LAK on r2SCAN geometries gives an O atom (bonded to 1 In and 2 Ga; 3.34 Å from the defect) at an O vacancy holding one H (charge +1; as H on metal; the missing O was bonded to 2 In and 2 Ga; nearest metals Ga at 1.8 Å, In at 2.1 Å, Ga at 2.3 Å, In at 2.5 Å and In at 3.6 Å) in a-InGaZnO4 cooled at a rate of 270 × 10¹² K/s (remark: such values missed their lab check; a learned potential made the glass) a ¹⁷O NMR quadrupolar coupling parameter C_Q of 5.40 MHz.

HSE06 on r2SCAN geometries predicts that an O atom (bonded to 1 In and 3 Zn; 2.78 Å from the defect) at interstitial H (charge -1; as H on metal; nearest metals Zn at 1.7 Å, Zn at 1.7 Å, In at 2.7 Å, In at 3.2 Å and Zn at 3.4 Å) in amorphous In-Ga-Zn oxide (In:Ga:Zn = 2:1:2) (remark: such values missed their lab check; a learned potential made the glass; usually not the lowest form at this charge; the sign means little, as η is near 1) has a ¹⁷O NMR quadrupolar coupling parameter C_Q of -2.44 MHz.

LAK on r2SCAN geometries predicts that an O atom (bonded to 3 Ga; to 4 Ga without the defect; 2.17 Å from the defect) at an O vacancy (charge 0; the missing O was bonded to 3 Ga; nearest metals Ga at 1.5 Å, Ga at 1.6 Å, Ga at 2.2 Å, Ga at 3.4 Å and Ga at 3.5 Å) in a-Ga2O3 (remark: such values missed their lab check; a learned potential made the glass) has a ¹⁷O NMR quadrupolar coupling parameter C_Q of 5.05 MHz.

DFT (r2SCAN) gives an O atom (bonded to 3 In and 1 Zn; 3.45 Å from the defect) at interstitial H (charge -1; as a hydroxyl; nearest metals Zn at 2.5 Å, Zn at 2.6 Å, In at 2.6 Å, In at 2.6 Å and In at 2.8 Å) in non-crystalline In-Zn oxide of metal composition In:Zn = 2:1 (remark: such values missed their lab check; a learned potential made the glass; it may ionize in a larger cell; metals trap two of the electrons, and in HSE06 such forms are almost never as stable as charge +1; includes a lasting rearrangement of the glass) a ¹⁷O NMR quadrupolar coupling parameter C_Q of 2.43 MHz and a η (EFG) of 0.83.

LAK on r2SCAN geometries gives an O atom (bonded to 2 In and 2 Ga; to 1 In and 2 Ga without the defect; 2.58 Å from the defect) at interstitial H (charge -1; as H on metal; nearest metals Ga at 1.8 Å, In at 2.1 Å, Zn at 2.6 Å, Zn at 2.7 Å and In at 3.0 Å) in amorphous In-Ga-Zn-O (In:Ga:Zn = 2:1:1) (remark: such values missed their lab check; a learned potential made the glass; usually not the lowest form at this charge) a ¹⁷O NMR quadrupolar coupling parameter C_Q of 4.23 MHz.

HSE06 on r2SCAN geometries gives an O atom (bonded to 1 In, 1 Ga and 1 Zn; 3.33 Å from the defect) at an O vacancy (charge 0; the missing O was bonded to 1 In and 2 Zn; nearest metals Zn at 1.6 Å, Zn at 1.7 Å, In at 1.9 Å, Zn at 3.0 Å and Zn at 3.0 Å) in amorphous In-Ga-Zn oxide (In:Ga:Zn = 1:3:6) (remark: such values missed their lab check; a learned potential made the glass) a ¹⁷O NMR quadrupolar coupling parameter C_Q of 5.36 MHz.

HSE06 on r2SCAN geometries gives an O atom (bonded to 2 In and 2 Zn at 1.96 to 2.23 Å) in non-crystalline In-Zn oxide of metal composition In:Zn = 1:1 (undefected host, quenched structure no. 3) (remark: such values missed their lab check; a learned potential made the glass) a ¹⁷O NMR quadrupolar coupling parameter C_Q of 1.93 MHz.

LAK on r2SCAN geometries predicts that an O atom (bonded to 1 In and 3 Zn; 2.63 Å from the defect) at interstitial H (charge -1; as a hydroxyl; nearest metals Zn at 2.3 Å, Zn at 2.4 Å, Zn at 2.5 Å, Zn at 2.7 Å and Zn at 2.9 Å) in non-crystalline In-Zn oxide of metal composition In:Zn = 1:3 (remark: such values missed their lab check; a learned potential made the glass; it may ionize in a larger cell; metals trap two of the electrons, and in HSE06 such forms are almost never as stable as charge +1; includes a lasting rearrangement of the glass) has a ¹⁷O NMR quadrupolar coupling parameter C_Q of 2.64 MHz.

LAK on r2SCAN geometries predicts that an O atom (bonded to 3 In; 3.60 Å from the defect) at interstitial H (charge -1; as a hydroxyl; nearest metals In at 2.3 Å, Zn at 2.4 Å, In at 2.6 Å, In at 2.7 Å and In at 3.4 Å) in amorphous In-Ga-Zn-O (In:Ga:Zn = 4:1:1) (remark: such values missed their lab check; a learned potential made the glass; it may ionize in a larger cell; metals trap two of the electrons, and in HSE06 such forms are almost never as stable as charge +1; includes a lasting rearrangement of the glass) has a ¹⁷O NMR quadrupolar coupling parameter C_Q of 5.21 MHz.

HSE06 on r2SCAN geometries predicts that an O atom (bonded to 4 Zn; 3.09 Å from the defect) at an O vacancy holding one H (charge +1; as H on metal; the missing O was bonded to 2 In and 2 Zn; nearest metals Zn at 2.2 Å, In at 2.2 Å, Zn at 2.6 Å, Zn at 2.6 Å and In at 2.7 Å) in amorphous In-Ga-Zn-O (In:Ga:Zn = 5:1:6) (remark: such values missed their lab check; a learned potential made the glass) has a ¹⁷O NMR quadrupolar coupling parameter C_Q of -2.73 MHz.

HSE06 on r2SCAN geometries predicts that an O atom (bonded to 4 Zn at 1.96 to 2.04 Å) in non-crystalline Ga-Zn oxide of metal composition Ga:Zn = 1:5 (undefected host, quenched structure no. 1) (remark: such values missed their lab check; a learned potential made the glass) has a ¹⁷O NMR quadrupolar coupling parameter C_Q of 2.19 MHz.

DFT (r2SCAN) gives an O atom (neighbours Ga at 1.83 Å (which has 4 O), Ga at 1.90 Å (4 O), Ga at 2.01 Å (4 O); 2.27 Å from the defect) at an O vacancy holding one H (charge +1; as H on metal; the missing O was bonded to 3 Ga; nearest metals Ga at 1.8 Å, Ga at 1.8 Å, Ga at 2.2 Å, Ga at 3.5 Å and Ga at 3.9 Å) in non-crystalline In-Ga oxide of metal composition In:Ga = 1:5 (remark: such values missed their lab check; a learned potential made the glass) a ¹⁷O NMR quadrupolar coupling parameter C_Q of 5.46 MHz and a η (EFG) of 0.61.

DFT (r2SCAN) predicts that an O atom (bonded to 1 In and 2 Zn; 2.69 Å from the defect) at an O vacancy (charge +2; the missing O was bonded to 2 In and 2 Zn; nearest metals In at 2.2 Å, Zn at 2.3 Å, Zn at 2.4 Å, In at 2.5 Å and In at 3.4 Å) in amorphous In-Ga-Zn-O (In:Ga:Zn = 4:2:3) (remark: such values missed their lab check; a learned potential made the glass) has a ¹⁷O NMR quadrupolar coupling parameter C_Q of 3.54 MHz and a η (EFG) of 0.68.

DFT (r2SCAN) gives an O atom (neighbours Ga at 1.87 Å (which has 3 O), In at 2.06 Å (6 O), In at 2.11 Å (6 O); 3.18 Å from the defect) at an O vacancy holding one H (charge -1; as H on metal; the missing O was bonded to 3 In and 1 Ga; nearest metals Ga at 1.6 Å, In at 1.7 Å, In at 2.3 Å, In at 2.5 Å and Ga at 3.7 Å) in amorphous In-Ga-Zn-O (In:Ga:Zn = 3:2:1) (remark: such values missed their lab check; a learned potential made the glass; it may ionize in a larger cell; metals trap two of the electrons, and in HSE06 such forms are almost never as stable as charge +1) a ¹⁷O NMR quadrupolar coupling parameter C_Q of 4.62 MHz and a η (EFG) of 0.22.

DFT (r2SCAN) predicts that an O atom (bonded to 1 In, 1 Ga and 1 Zn; 3.38 Å from the defect) at an O vacancy holding one H (charge +1; as H on metal; the missing O was bonded to 1 In, 1 Ga and 1 Zn; nearest metals Ga at 1.8 Å, In at 2.1 Å, Zn at 2.5 Å, Ga at 2.8 Å and Zn at 3.4 Å) in amorphous In-Ga-Zn oxide (In:Ga:Zn = 1:2:1) (remark: such values missed their lab check; a learned potential made the glass) has a ¹⁷O NMR quadrupolar coupling parameter C_Q of 4.95 MHz and a η (EFG) of 0.41.

HSE06 on r2SCAN geometries gives an O atom (bonded to 1 In, 1 Ga and 1 Zn; 2.38 Å from the defect) at an O vacancy (charge 0; the missing O was bonded to 1 In, 1 Ga and 1 Zn; nearest metals Ga at 1.4 Å, Zn at 1.5 Å, In at 2.8 Å, Ga at 3.3 Å and Zn at 3.5 Å) in amorphous In-Ga-Zn-O (In:Ga:Zn = 1:1:4) (remark: such values missed their lab check; a learned potential made the glass) a ¹⁷O NMR quadrupolar coupling parameter C_Q of 3.79 MHz.

DFT (r2SCAN) gives an O atom (bonded to 4 In; 3.53 Å from the defect) at interstitial H (charge +1; as a hydroxyl; nearest metals In at 2.5 Å, In at 2.6 Å, In at 2.6 Å, In at 2.9 Å and In at 3.1 Å) in amorphous In-Ga-Zn-O (In:Ga:Zn = 10:1:1) (remark: such values missed their lab check; a learned potential made the glass) a ¹⁷O NMR quadrupolar coupling parameter C_Q of 2.67 MHz and a η (EFG) of 0.41.

DFT (r2SCAN) gives an O atom (bonded to 1 In and 2 Ga; 3.75 Å from the defect) at interstitial H (charge -1; as H on metal; nearest metals Zn at 1.6 Å, Ga at 1.9 Å, Zn at 2.3 Å, Ga at 2.8 Å and Ga at 3.0 Å) in amorphous In-Ga-Zn oxide (In:Ga:Zn = 2:3:1) (remark: such values missed their lab check; a learned potential made the glass; usually not the lowest form at this charge) a ¹⁷O NMR quadrupolar coupling parameter C_Q of 6.22 MHz and a η (EFG) of 0.29.

HSE06 on r2SCAN geometries gives an O atom (bonded to 2 In, 1 Ga and 1 Zn at 1.90 to 2.33 Å) in amorphous In-Ga-Zn oxide (In:Ga:Zn = 3:1:2) (defect-free, quenched sample 7) (remark: such values missed their lab check; a learned potential made the glass) a ¹⁷O NMR quadrupolar coupling parameter C_Q of 3.00 MHz.

r2SCAN with semicore states gives an O atom (bonded to 4 In at 2.18 to 2.34 Å) in amorphous In-Ga oxide (In:Ga = 3:1) (defect-free, quenched sample 1) (remark: such values missed their lab check; a learned potential made the glass) a ¹⁷O NMR quadrupolar coupling parameter C_Q of 2.59 MHz.

LAK on r2SCAN geometries predicts that an O atom (bonded to 2 In and 2 Ga; 3.08 Å from the defect) at an O vacancy (charge 0; the missing O was bonded to 2 In and 1 Ga; nearest metals Ga at 1.6 Å, In at 1.9 Å, In at 2.4 Å, Ga at 3.0 Å and Ga at 3.4 Å) in non-crystalline In-Ga oxide of metal composition In:Ga = 1:2 (remark: such values missed their lab check; a learned potential made the glass) has a ¹⁷O NMR quadrupolar coupling parameter C_Q of -1.97 MHz.

r2SCAN with semicore states gives an O atom (bonded to 3 Ga at 1.83 to 1.88 Å) in amorphous In-Ga-Zn oxide (In:Ga:Zn = 1:3:2) (defect-free, quenched sample 1) (remark: such values missed their lab check; a learned potential made the glass) a ¹⁷O NMR quadrupolar coupling parameter C_Q of 5.34 MHz.

DFT (r2SCAN) predicts that an O atom (bonded to 4 In at 2.12 to 2.27 Å) in non-crystalline In-Ga oxide of metal composition In:Ga = 2:1 (undefected host, quenched structure no. 2) (remark: such values missed their lab check; a learned potential made the glass) has a ¹⁷O NMR quadrupolar coupling parameter C_Q of 2.60 MHz and a η (EFG) of 0.39.

LAK on r2SCAN geometries gives an O atom (bonded to 1 In and 3 Zn; 3.58 Å from the defect) at interstitial H (charge +1; as a hydroxyl; nearest metals Zn at 2.5 Å, Zn at 2.6 Å, In at 2.6 Å, In at 2.6 Å and Zn at 2.8 Å) in non-crystalline In-Zn oxide of metal composition In:Zn = 1:2 (remark: such values missed their lab check; a learned potential made the glass) a ¹⁷O NMR quadrupolar coupling parameter C_Q of 1.84 MHz.

r2SCAN with semicore states predicts that an O atom (bonded to 3 In at 2.08 to 2.19 Å) in a-In2O3 (undefected host, quenched structure no. 3) (remark: such values missed their lab check; a learned potential made the glass) has a ¹⁷O NMR quadrupolar coupling parameter C_Q of 4.23 MHz.

HSE06 on r2SCAN geometries gives an O atom (bonded to 2 In, 1 Ga and 1 Zn; 2.76 Å from the defect) at an O vacancy (charge +2; the missing O was bonded to 2 In and 1 Zn; nearest metals Zn at 2.2 Å, In at 2.3 Å, In at 2.7 Å, Zn at 3.2 Å and In at 3.3 Å) in amorphous In-Ga-Zn-O (In:Ga:Zn = 5:1:3) (remark: such values missed their lab check; a learned potential made the glass) a ¹⁷O NMR quadrupolar coupling parameter C_Q of -1.77 MHz.

LAK on r2SCAN geometries gives an O atom (bonded to 2 In and 1 Ga; 3.62 Å from the defect) at interstitial H (charge -1; as a hydroxyl; nearest metals In at 2.4 Å, Ga at 2.5 Å, In at 2.5 Å, In at 2.7 Å and Ga at 3.0 Å) in amorphous In-Ga oxide (In:Ga = 1:1) (remark: such values missed their lab check; a learned potential made the glass; metals trap two of the electrons, and in HSE06 such forms are almost never as stable as charge +1; includes a lasting rearrangement of the glass) a ¹⁷O NMR quadrupolar coupling parameter C_Q of 4.36 MHz.